Calculated properties

r²SCAN+rVV10 run on ScF3(100) at its fivefold site, reaction ScCl2* + F* → Sc vacancy + ScFCl2(g) at a top Sc atom (originally bonded to 5 F), 1.62 nm² cell (remark: not checked against measurements; a state may be metastable; the vacancy's form may be peculiar to r2SCAN+rVV10) finished: etch product desorption energy = 5.30 eV
ωB97M-V//ωB97X-D3(BJ) run on gaseous TeBr⁺, cation of: tellurium monobromide finished: spin multiplicity of the lowest electronic state = 3